Q: What does r²SCAN give for a (0001) slab of Al3 C4 Zr2 [No. 194] (Al-terminated, with C beneath)?
A: The work function φ is 2.9 eV.

Q: What does r²SCAN give for the (0001) surface of LaAu2 [P6/mmm] (ending in 2 Au over La)?
A: The work function φ is 4.5 eV.

Task: estimate the r²SCAN result for a (20-1) slab of FeHC5O4 [No. 12] (O-terminated, with O and Fe2H2C10O4 beneath).
Answer: work function φ 4.5 eV

Q: What does r²SCAN give for a (101) slab of Ag1 Th2 [No. 140] (Th-terminated, with Ag beneath)?
A: The work function φ is 3.2 eV.

Task: estimate the r²SCAN result for a (110) slab of Fe7 Si1 [No. 139] (Fe3Si-terminated, with 4 Fe beneath).
Answer: work function φ 3.8 eV

Q: What does r²SCAN give for a (0001) slab of Ba2 Ca1 O6 Si2 [No. 166] (Si-terminated, with Ba beneath)?
A: The work function φ is 3.6 eV.

Task: estimate the r²SCAN result for a (10-11) slab of Cu2 Ga1 Sr1 [No. 166] (Cu-terminated, with Sr beneath).
Answer: work function φ 3.3 eV

Task: estimate the r²SCAN result for a (100) slab of CsCl-type LuCd (Cd-terminated, with Lu beneath).
Answer: work function φ 4.0 eV

Task: estimate the r²SCAN result for the (001) surface of Y3ScAg4 [P4/mmm] (ending in Y over Ag, Y and Ag).
Answer: work function φ 3.2 eV

Q: What does r²SCAN+rVV10 give for a (103) slab of La1 Sb1 Sc1 [No. 139] (Sb-terminated, with La beneath)?
A: The work function φ is 3.7 eV.

Q: What does r²SCAN give for a (100) slab of Cu1 Ge1 P1 Zr1 [No. 129] (Cu1 Ge1 P1 Zr1-terminated, with Cu1 Ge1 P1 Zr1 beneath)?
A: The work function φ is 4.6 eV.

Q: What does r²SCAN give for the (001) surface of MnFe14Ga [Cmmm] (ending in 2 Fe over 2 Fe and 4 Fe)?
A: The work function φ is 4.8 eV.